Q: What does LAK on r2SCAN geometries give for a Ga atom (bonded to 5 O; to 4 O without the defect; 3.84 Å from the defect) at an O vacancy holding one H (charge -1; as H on metal; the missing O was bonded to 2 Ga and 1 Zn; nearest metals Ga at 1.6 Å, Ga at 1.6 Å, Zn at 2.3 Å, Ga at 2.9 Å and Ga at 3.1 Å) in amorphous Ga-Zn oxide (Ga:Zn = 5:1) (remark: such values missed their lab check; a learned potential made the glass; metals trap two of the electrons)?
A: The quadrupole coupling C_Q of ⁷¹Ga is 11.1 MHz.